First-principles data

SbP2O6F2 (space group P-3, trigonal); r²SCAN+rVV10 shifted to the HSE06 gap; theoretical optical absorption onset relative to Eg: 0.09 eV; absorption threshold for vertical transitions at α = 10 μm⁻¹: 1.47 eV; direct-transition absorption coefficient α(589 nm): 0.00 per μm; ideal PCE at 0.5 μm absorber thickness (direct transitions only): 2.6 %
VCs2Br2Cl4 (space group I4/mmm, tetragonal); r²SCAN+U+rVV10 shifted to the HSE06 gap; theoretical optical absorption onset relative to Eg: 0.41 eV; absorption threshold for vertical transitions at α = 10 μm⁻¹: 2.71 eV; direct-transition absorption coefficient α(589 nm): 0.00 per μm; ideal PCE at 0.5 μm absorber thickness (direct transitions only): 12.3 %
C10H12S3 (space group C2/m, monoclinic); r²SCAN+rVV10 shifted to the HSE06 gap; theoretical optical absorption onset relative to Eg: 0.04 eV; absorption threshold for vertical transitions at α = 10 μm⁻¹: 2.75 eV; direct-transition absorption coefficient α(589 nm): 0.00 per μm; ideal PCE at 0.5 μm absorber thickness (direct transitions only): 7.1 %
Ra2CmO4 (space group Pbam, orthorhombic); r²SCAN shifted to the HSE06 gap; theoretical optical absorption onset relative to Eg: 0.15 eV; absorption threshold for vertical transitions at α = 10 μm⁻¹: 1.89 eV; direct-transition absorption coefficient α(589 nm): 5.4 per μm; ideal PCE at 0.5 μm absorber thickness (direct transitions only): 23.9 %
rubidium mercury gold chloride Rb2HgAuCl6 (space group C2/m, monoclinic); r²SCAN+rVV10 shifted to the HSE06 gap; theoretical optical absorption onset relative to Eg: 0.28 eV; absorption threshold for vertical transitions at α = 10 μm⁻¹: 1.50 eV; direct-transition absorption coefficient α(589 nm): 0.00 per μm; ideal PCE at 0.5 μm absorber thickness (direct transitions only): 9.2 %
thallium lead telluride Tl2Pb2Te3 (space group C2/m, monoclinic); r²SCAN+rVV10 shifted to the HSE06 gap; theoretical optical absorption onset relative to Eg: 0.58 eV; absorption threshold for vertical transitions at α = 10 μm⁻¹: 1.79 eV; direct-transition absorption coefficient α(589 nm): 53 per μm; ideal PCE at 0.5 μm absorber thickness (direct transitions only): 17.5 %
TiCl3 (space group P31); r²SCAN+U+rVV10 shifted to the HSE06 gap; theoretical optical absorption onset relative to Eg: 0.05 eV; absorption threshold for vertical transitions at α = 10 μm⁻¹: 4.59 eV; direct-transition absorption coefficient α(589 nm): 0.00 per μm; ideal PCE at 0.5 μm absorber thickness (direct transitions only): 3.8 %
UHI2 (space group R3m, rhombohedral); r²SCAN+rVV10 shifted to the HSE06 gap; theoretical optical absorption onset relative to Eg: 0.10 eV; absorption threshold for vertical transitions at α = 10 μm⁻¹: 2.39 eV; direct-transition absorption coefficient α(589 nm): 0.75 per μm; ideal PCE at 0.5 μm absorber thickness (direct transitions only): 19.2 %
Fr2VSe2S (space group C2/m); r²SCAN+rVV10 shifted to the HSE06 gap; theoretical optical absorption onset relative to Eg: 0.11 eV; absorption threshold for vertical transitions at α = 10 μm⁻¹: 3.22 eV; direct-transition absorption coefficient α(589 nm): 0.00 per μm; ideal PCE at 0.5 μm absorber thickness (direct transitions only): 11.4 %
CsGdFeO3 (space group P21/m); r²SCAN+U shifted to the HSE06 gap; theoretical optical absorption onset relative to Eg: 0.07 eV; absorption threshold for vertical transitions at α = 10 μm⁻¹: 4.06 eV; direct-transition absorption coefficient α(589 nm): 0.00 per μm; ideal PCE at 0.5 μm absorber thickness (direct transitions only): 8.3 %
KSbP2Se6 (space group P21, monoclinic); r²SCAN+rVV10 shifted to the HSE06 gap; theoretical optical absorption onset relative to Eg: 0.10 eV; absorption threshold for vertical transitions at α = 10 μm⁻¹: 2.90 eV; direct-transition absorption coefficient α(589 nm): 0.00 per μm; ideal PCE at 0.5 μm absorber thickness (direct transitions only): 8.6 %
barium manganese iron oxide Ba3MnFe2O8 (space group P-3m1, trigonal); r²SCAN+U shifted to the HSE06 gap; theoretical optical absorption onset relative to Eg: 0.19 eV; absorption threshold for vertical transitions at α = 10 μm⁻¹: 2.60 eV; direct-transition absorption coefficient α(589 nm): 0.00 per μm; ideal PCE at 0.5 μm absorber thickness (direct transitions only): 9.7 %